1. V-Mn-Ru compound VMnRu2 (P4/mmm): r2SCAN colour CIELAB (L*) 85, colour CIELAB (a*) 0.00, colour CIELAB (b*) 1, colour CIELAB (C*) 1
2. CdSO3 (R-3): r2SCAN field gradient Vzz (Cd) -6.01 ×10²¹ V/m², field gradient's asymmetry (Cd) 0.58, field gradient Vzz (S) -21.4 ×10²¹ V/m², field gradient's asymmetry (S) 0.02, quadrupole coupling size (S) 36.0 MHz, highest NQR line (S) 18.0 MHz
3. simple cubic Sn: r2SCAN interband ε2 (3 eV) 2.4, interband ε2 (5 eV) 4.4
4. SrCuAl (P4/nmm): r2SCAN width of hyperbolic range 0.00 eV, mean interband ε2 from 800 to 2500 nm 19